When tetragonal YSr3SbTe3 (space group P4/mmm, No. 123) (gap: HSE06, wavelength: 589, thickness: 500) is calculated with r2SCAN with spin-orbit coupling, by independent particles and with the shift to HSE06's gap (remark: rough), the optical absorption coefficient at 589 nm including spin-orbit coupling is 8.93 per μm.